SiO<sub>2</sub> on Si<sub>0.5</sub>Ge<sub>0.5</sub>(001) with the in-plane lattice parameter of the Si<sub>0.5</sub>Ge<sub>0.5</sub> fixed to that of Si, Si dangling bond (backed by two Si and one Ge, a centre of the Pb family) with added Cl near the interface, 0.9 Å from interface 1 on the Si<sub>0.5</sub>Ge<sub>0.5</sub> side
functional: r2SCAN
remark: one site in one model; the site was built around H, so may be tight; a lower structure may be missing; not checked against measurements
reaction energy ΔE of passivation by atom exchange with Cl<sub>2</sub> molecules, for a Fermi level in the middle of the Si<sub>0.5</sub>Ge<sub>0.5</sub> band gap (ΔE < 0 if exothermic): -2.54 eV
defect passivation reaction energy from HCl evolving 1/2 H<sub>2</sub>, exothermic negative, E<sub>F</sub> at midgap of Si<sub>0.5</sub>Ge<sub>0.5</sub>: -1.58 eV

an N vacancy with added Cl near the interface of SiO2 on the polar faces of GaN, 1.3 Å into the GaN from interface 1, the Ga face, (0001), of GaN against SiO2
functional: HISS
remark: one site in one model; the defect moves or rebonds away from this site; includes a wider rearrangement of the stack; a lower state of another sort isn't counted; its rebonding leaves an atom further out short of a bond; not checked against measurements
reaction energy ΔE of passivation by atom exchange with Cl<sub>2</sub> molecules, for a Fermi level in the middle of the GaN band gap (ΔE < 0 if exothermic): -1.01 eV
defect passivation reaction energy from HCl evolving 1/2 H<sub>2</sub>, exothermic negative, E<sub>F</sub> at midgap of GaN: 0.01 eV